DFT results

V$_3$AgO$_8$ (space group P$\bar{3}$m1, no. 164)
functional: r2SCAN
energy of formation: -2.13 eV/atom

Sn$_2$Au$_3$Ge (space group Cmc2$_1$, no. 36)
functional: r2SCAN
energy of formation: -0.01 eV/atom

D019 Co3Pt (space group P63/mmc)
functional: r2SCAN
energy of formation: -0.12 eV/atom

FeK$_6$Br$_8$ (space group I4/mmm, no. 139)
functional: r2SCAN+U+rVV10
energy of formation: -1.73 eV/atom